compound  symmetry  system  functional  theoretical electronic band gap [eV]
CsTlIn₂I₄ (cesium thallium indium iodide)  P2/m, monoclinic  under uniaxial strain of +0.5% in the [010] direction  LDA  1.9